Computed values

Compound & Space group & Case & Functional & Remark & Result \\
\hline
initially bare Ru(0001), then modified (added O: 1.3 per nm²) & - & recoil ejection of O from the surface, kick along the outward normal to the O atom, which has 3 O-Ru bonds to the surface and is outermost, 0.76 nm² cell at 0 K & r2SCAN meta-GGA & - & average O-Ru bond length to the surface before the kick 1.99 Å; QTAIM charge of the kicked O atom prior to the kick -0.86 e; mean partial charge from Bader analysis on the ruthenium attached to it before momentum transfer 0.22 e \\
OH-terminated α-cristobalite SiO$_{2}$(101), 4.9 single SiOH/nm² & - & reaction O-Fe(C5H5)* + H2O → O-Fe(OH)* + CpH (co-reactant's ligand exchange; following O-H* + FeCp2 → O-Fe(C5H5)* + CpH; the grafted Fe is bonded to one O and one OH of the surface), surface cell area 1.63 nm² & transition-state theory on rev-vdW-DF2//r2SCAN+rVV10 & r2SCAN+rVV10 missed its lab check on barriers; the products lie above the transition state & base-10 logarithm of the per-site rate (s⁻¹, per free site) of barrier crossing from the gas at 1 Torr and 100 °C 4.4; base-10 logarithm of the per-site rate (s⁻¹, per free site) of barrier crossing from the gas at 1 Torr and 200 °C 3.9; base-10 logarithm of the per-site rate (s⁻¹, per free site) of barrier crossing from the gas at 1 Torr and 300 °C 3.6; base-10 logarithm of the per-site rate (s⁻¹, per free site) of barrier crossing from the gas at 1 Torr and 400 °C 3.4; log10 of the rate coefficient in s⁻¹ for the barrier crossing out of an intermediate at 100 °C 4.1; log10 of the rate coefficient in s⁻¹ for the barrier crossing out of an intermediate at 200 °C 5.9 \\
HfSi2 & Cmcm & free-standing 1.54 nm diameter [001] nanowire, 42 atoms per repeat, as Hf14Si28 & PBEsol + non-self-consistent spin-orbit coupling on rescaled r2SCAN geometries & partly reconstructed from the ideal cut & density of states at the Fermi level 0.318 states/(eV atom) \\
N at a subsurface interstitial site of Si-terminated PtSi(011) & - & lattice parameters ordered b < a < c, 1.3 atoms nm⁻² N, minimum-energy site at most 2.37 Å deep & r2SCAN+rVV10 on rescaled rev-vdW-DF2 geometries & the same calculation in rev-vdW-DF2 missed its lab check on pure metals; a whole plane shifted sideways, so it may depend on the slab's size & E$_{abs}$ = E(host + N) − E(host) − [E(NH$_{3}$, gas) − 3/2 E(H$_{2}$, gas)] 2.09 eV \\
reaction TiCpCl3* + H* → TiCl3* + CpH* on Si-terminated C54-TiSi2(111) precovered with 13.9 H per nm² & - & 1.36 nm² surface supercell & optB88-vdW//rev-vdW-DF2 & the same calculation in rev-vdW-DF2 missed its lab check on clean surfaces' barriers; the surface itself rearranges; the barrier may be too high, as the path starts above the reactants' lowest state; the layer rearranges into a higher form than its reference, and a lower one may exist; may include a further rebuilding of the surface; only an estimate, as no saddle converged; further bonds break past the saddle & E$_{TS}$ − E$_{IS}$, with the reactants adsorbed separately as the initial state 4.28 eV \\
SiO2 on the polar faces of GaN & - & O atom (bonded to 1 Si at 1.66 Å and 2 Ga at 1.93 to 2.02 Å; 2.9 Å from the defect's centre; 0.6 Å into the amorphous SiO2 from the interface at the Ga face (0001) of GaN) at an N vacancy with added F (charge +2; 1.4 Å into the GaN from the interface at the Ga face (0001) of GaN) in a stack & HSE06 ΔSCF & atoms' shifts narrowly missed their lab check; one small model of the interface & O 1s core-level shift with respect to the mean binding energy in the interior of a-SiO$_{2}$ without the defect 0.74 eV \\
fragmentation of the vapor-phase pyridine complex NbF$_{5}$(C5H5N) on electron capture into F⁻ and NbF$_{4}$(C5H5N) & - & py: pyridine & B2GP-PLYP-D3(BJ)//ωB97X-D3(BJ) & not checked against measurements & thermochemical threshold at 0 K 2.09 eV \\
bare CoSi2(111), ending in a Si-Co-Si trilayer & - & ordered monolayer of the thiol C4H10S (R-SH → RS* + ½ H2, R = butyl), 5.47 molecules per nm², 2 per cell & BEEF-vdW on rev-vdW-DF2 geometries & this kind of calculation missed its lab check; such changes were mostly too negative & change in work function after coating (Δφ) -2.26 eV \\
anatase-phase TiO$_{2}$ with 1 Ti replaced by Y and 1 O replaced by Cl in a cell of 16 formula units & - & most stable of the arrangements considered, mechanically free, symmetry Pm & r2SCAN+rVV10 & not checked against measurements & smallest lattice constant 3.803 Å; second-longest unit-cell edge 3.835 Å; length of the longest cell axis 9.727 Å; volume per formula unit 35.46 Å^3; largest displacement magnitude u$_{max}$ from ideal positions 0.98 Å \\
zinc-blende GaP & F-43m & S on P's site next to Zn on Ga's site, in its lowest form at each charge & r2SCAN meta-GGA & not checked against measurements & relaxation volume ΔV$_{rel}$ of the 0 charge state -0.2 Å^3; dE_f/dε for biaxial strain in the (001) plane, tension positive, q = 0 1 meV/%; lowest slope of formation energy vs. tensile strain among defect orientations, uniaxial stress along [110], charge 0 0 meV/%; highest slope of formation energy vs. tensile strain among defect orientations, uniaxial stress along [110], charge 0 1 meV/% \\
RuAl(110) at a terrace Cl density of 6.0 per nm² & - & etch step *RuCl + *Cl → RuCl2(g) (the Ru is an adatom, and takes Cl from the terrace), surface unit cell of 1.00 nm² & RPBE//r2SCAN+rVV10 & not checked against measurements; its electronic state is in doubt; r2SCAN+rVV10's magnetism here may be an artefact; the open-shell product is less sure & ΔE$_{r}$ for forming the separated products 2.79 eV; energy of the desorbed gaseous product relative to its adsorbed state 2.57 eV; negative of the adsorption energy of the gaseous product in its most stable adsorbed form found 2.75 eV \\
polar orthorhombic (Pca21) Hf0.5Zr0.5O2 with K on 6.25% of the cation sites and compensating vacancies on 4.69% of the O sites & - & stress-free, one quasi-random Hf15Zr15K2O61 cell, single domain, axis 1 the long one and 3 along the polarization as counted from fluorite & r2SCAN meta-GGA & not checked against measurements; a more distorted form of the stress-free polar phase is lower & d$_{33}$ -1.0 pm/V; d$_{31}$ -2.5 pm/V; d$_{32}$ -3.8 pm/V; d$_{15}$ -3.3 pm/V; d$_{24}$ 5.9 pm/V; clamped-film piezoelectric coefficient d33,f along c -3.03 pm/V \\
zinc-blende cadmium(II) telluride & #216 & Te vacancy ($\mathrm{V_{Te}}$), charge 0, atom: Te with 4 Cd at 2.81 to 2.99 Å, 4.5 Å from the defect & PBEsol ΔSCF on r2SCAN geometries & such values missed their lab check, which had only other elements & Te 3d XPS chemical shift relative to the defect-free host -0.20 eV \\
ZB indium monophosphide & - & Be at an interstitial site ($\mathrm{Be_{i}}$), lowest-energy structure on the migration pathway & HSE06 hybrid DFT & a rival form or path lies close; the same calculation in r2SCAN missed its lab check & lowest principal elastic dipole moment at charge +2 and E$_{F}$ = E$_{v}$ (positive sign: defect expands the lattice) 3.3 eV; middle eigenvalue of the elastic dipole tensor, charge state +2, E$_{F}$ at the valence band maximum (positive for lattice expansion) 3.3 eV; largest elastic dipole eigenvalue at charge +2, Fermi energy at the valence-band maximum (positive if the lattice expands) 8.1 eV \\
amorphous In-Ga oxide (In:Ga = 1:2) & - & In atom (bonded to 5 O and 1 H; to 5 O without the defect; 2.05 Å from the defect) at an O vacancy holding one H (charge +1; as H on metal; the missing O was bonded to 1 In and 2 Ga; nearest metals Ga at 1.8 Å, Ga at 1.9 Å, In at 2.1 Å, Ga at 3.0 Å and Ga at 3.3 Å) & HSE06 on r2SCAN geometries & such values missed their lab check, which had only other elements; a learned potential made the glass & C_Q (e²qQ/h) of ¹¹⁵In 290 MHz \\
tetragonal P42/nmc Hf$_{0.75}$Zr$_{0.25}$O$_{2}$ with Ga substituting 6.25% of the cation sites and charge-compensating vacancies on 1.56% of the O sites & - & σ = 0, single SQS configuration, Hf$_{23}$Zr$_{7}$Ga$_{2}$O$_{63}$ & r2SCAN+rVV10 & this method missed its lab check; the tetragonal cell is distorted, and is tetragonal only on average & total energy relative to the ferroelectric orthorhombic phase (Pca21) 22.4 meV per formula unit \\
a bilayer of GaSe-type Ga2SSe (S-Ga-Ga-Se from the bottom) on HfS2 in AbC BaaB stacking & - & sites lettered from the bottom, anions in capitals, strained to a common lattice & HSE06 on r2SCAN+rVV10 geometries & not checked against measurements & valence band maximum with respect to the top-side vacuum level, at 0.17 of the Γ→K distance -6.388 eV; fraction of the VBM state localized on layer 1 from the bottom 11 %; fraction of the VBM state localized on layer 2 from the bottom 89 %; E$_{CBM}$(M) − E$_{vac}$ (top side) -4.734 eV; layer 1 character of the conduction-band minimum (bottom layer = 1) 100 %; layer 2 character of the conduction-band minimum (bottom layer = 1) 0.00 % \\
heavily doped SiGe (F-43m) with 1.56% substitution of Ge by Be ([Be] = 3.7×10²⁰ cm⁻³) & - & ordered alloy, neutral dopants in a periodic supercell, undoped r2SCAN lattice parameters, without SOC & TASK on r2SCAN geometries & not checked against measurements & energy difference between the valence band edge and the Fermi level (E$_{v}$ − E$_{F}$) 0.300 eV; E$_{C}$ − E$_{F}$ 1.326 eV \\
AlN(0001) with 75% OH and 25% H$_{2}$O on the top-layer Al sites & - & intact adsorbed BCl3, areal coverage of 1.00 per square nanometer & r2SCAN on r2SCAN+rVV10 geometries & the slab has an unscreened polarization field; the surface is metastable, as it has a lower form; a bond of the surface opens & vacuum level with the adsorbate relative to that of the adsorbate-free surface 0.95 eV \\
reaction of the SiGe model cluster Ge(OH)$_{3}$-SiH$_{3}$ with HF$_{2}$⁻ and NH$_{4}$⁺ in water that breaks the Ge–Si bond & - & reactants plus 3 explicit H2O, preformed etchant complex conc. 1 M, associative mechanism & PBE0-D3(BJ)/SMD//B3LYP-D4 & this method missed its lab check; ωB97M-V's barriers for Ge and SiGe are far above those from measured etch rates & Gibbs free energy barrier at 25 °C (largest rise from the reactants or any preceding minimum) 155.1 kJ/mol; log10(k$_{Eyring}$/s⁻¹) per bond at 25 °C with 1 mol/L pre-associated etchant -14.4 \\
amorphous InGaZnO_x (In/Ga/Zn molar ratio 2/1/2) & - & O atom (bonded to 1 In and 3 Zn; 2.52 Å from the defect) at an O vacancy holding one H (charge -1; as H on metal; the missing O was bonded to 1 Ga and 3 Zn; nearest metals Zn at 1.7 Å, Ga at 2.1 Å, Zn at 2.5 Å, Zn at 2.8 Å and In at 2.8 Å) & LAK on r2SCAN geometries & such values missed their lab check; a learned potential made the glass; it may ionize in a larger cell; metals trap two of the electrons, and in HSE06 such forms are almost never as stable as charge +1 & ¹⁷O C_Q 1.52 MHz \\
gaseous Si(CF3)Cl2 & - & name: dichloro(trifluoromethyl)silicon & binary-encounter-Bethe (BEB) theory on G0W0 levels//ωB97X-D3(BJ) & not checked against measurements & electron-impact ionisation rate coefficient for Maxwellian electrons at kT = 2 eV 1.7e-16 m³/s; electron-impact ionisation rate coefficient for Maxwellian electrons at kT = 3 eV 1.7e-15 m³/s; electron-impact ionisation rate coefficient for Maxwellian electrons at kT = 5 eV 1.3e-14 m³/s; electron-impact ionisation rate coefficient for Maxwellian electrons at kT = 10 eV 8.1e-14 m³/s \\
fluorinated β-Ga2O3(010), with 11.6 F per nm² & - & reaction Ga(NH2)* + 2 F* → Ga vacancy + GaF2(NH2)(g) at a top Ga atom (originally bonded to 3 F and 2 O), 1.37 nm² cell & HSE06-D3(BJ)//r2SCAN+rVV10 & not checked against measurements; the surface is metastable, as it has a lower form & energy change on desorption of the etch product 5.14 eV \\
β-Si3N4(0001) with 6.0 NH2 and 6.0 NH per nm² & - & reaction N-H* + SiMe4 → N-SiMe3* + CH4 (first ligand exchange), 1.50 nm² cell & r2SCAN+rVV10 & - & calculated gap between the highest occupied and lowest unoccupied levels of the unreacted thin slab (surface states included) 3.70 eV; calculated band gap E$_{g}$ of the thin slab with surface states at the transition-state geometry 3.64 eV; calculated final-state band gap E$_{g}$ of the thin slab (with surface states, without any gas-phase product) 3.79 eV \\
GeS$_{2}$ (amorphous) & - & one NH3 molecule & transition-state theory on r2SCAN on r2SCAN+rVV10 geometries & not checked against measurements; a learned potential made the glass; may hold only below about 10^-7 Pa; uncertain by an order of magnitude or more; a real film may be far more permeable; in some cells one of the path's saddles is unconfirmed, so the barrier may be too low, or a lower path may be missing, or the barrier is only a lower bound for its path, or the top is approximate, as no saddle converged & log10 permeability in mol/(m s Pa) at 25 °C (dilute-gas limit, median of 5 cells) -19.6 \\
hafnium zirconate & #7 & Sb replacing Hf ($\mathrm{Sb_{Hf}}$), spin magnetic moments of 1 and 0 μB in charge states 0 and -1, respectively & HSE06 hybrid DFT & one charge is never the lowest (negative U) & ε(−1/0) − E$_{v}$ 2.90 eV; E$_{c}$ − ε(−1/0) 2.72 eV \\
a-InGaZnO$_{4}$ (low density, 4.75 g/cc) & - & O atom (bonded to 1 Ga and 3 Zn; to 1 Ga and 2 Zn without the defect; 2.44 Å from the defect) at an O vacancy with one H 4.1 Å away (charge +1; as H on metal; the missing O was bonded to 2 Ga and 1 Zn; the metals nearest to the vacant site are Zn at 2.0 Å, Ga at 2.5 Å, Ga at 3.3 Å, In at 3.6 Å and In at 3.7 Å) & r2SCAN meta-GGA & such values missed their lab check; a learned potential made the glass; includes a lasting rearrangement of the glass & ¹⁷O C_Q 3.16 MHz; quadrupolar asymmetry parameter η$_{Q}$ 0.64 \\
polar orthorhombic (Pca21) Hf0.5Zr0.5O2 with Sc on 12.5% of the cation sites and Mo on 6.25% of the cation sites & - & stress-free, one quasi-random Hf13Zr13Sc4Mo2O64 cell, uniform polarization reversal through the tetragonal structure & r2SCAN meta-GGA & not checked against measurements & switching barrier E$_{b}$ 31.5 meV per formula unit; relative energy of the reversed state (initial state = 0, dopants not redistributed) 4.3 meV per formula unit; ½ΔP on switching, c-axis component 46.5 μC/cm² \\
the aqueous cleavage of the Si-Si bond of SiH(OSiH3)2-SiH3 (a cluster model of silicon's native oxide) by F⁻ with NH4⁺ & - & 3 further explicit waters, etchant at 1 mol/L, its parts already together, associative path & ωB97M-V/SMD//B3LYP-D4 & this method missed its lab check & electronic energy of the product complex relative to the isolated reactants -160.9 kJ/mol \\
bixbyite Y$_{2}$O$_{3}$(111) fluorinated to 9.3 F nm⁻² & - & etch step *YF2 + *O + HF(g) + HF(g) → *YF2-F + *O-H + HF(g) (HF splitting its H-F bond over YF2 and O, with a second HF as the proton's relay), initial Y coordination: O at 2.20, O at 2.22, O at 2.28, O at 2.33, F at 2.29, F at 2.38 Å, lateral cell area 1.94 nm² & RPBE//r2SCAN+rVV10 & not checked against measurements; no saddle was found; the barrier from the intact adsorbed state is unknown; the surface has many forms, and lower ones may exist & effective barrier (largest energy rise from an earlier to a later state along the pathway, including desorption) 0.55 eV \\
amorphous In-Zn-O with In:Zn = 1:1 & - & Zn atom (bonded to 4 O; 3.49 Å from the defect) at an O vacancy (charge +2; the missing O was bonded to 2 In and 2 Zn; nearest metals Zn at 2.4 Å, In at 2.5 Å, Zn at 2.7 Å, In at 2.8 Å and Zn at 2.9 Å) & r2SCAN meta-GGA & such values missed their lab check; a learned potential made the glass; the sign means little, as η is near 1 & zinc-67 quadrupolar coupling C_Q -15.6 MHz; quadrupolar asymmetry parameter η$_{Q}$ 0.97 \\
fluorinated ZnO(10-10) in the wurtzite structure, 11.9×10¹⁴ F/cm² & - & ligand transfer F* + SiHCl3 → Cl* + SiHFCl2, which hands Cl to a top Zn atom (originally bonded to 4 F and 1 O), surface unit cell of 1.34 nm² & rev-vdW-DF2//r2SCAN+rVV10 & r2SCAN+rVV10 missed its lab check on barriers; a higher saddle may lie on the way; the saddle covers only a later part of the step; the surface is metastable, as it has a lower form & barrier height measured from the adsorbed state 0.68 eV; transition state energy with respect to the separated reactants 0.30 eV \\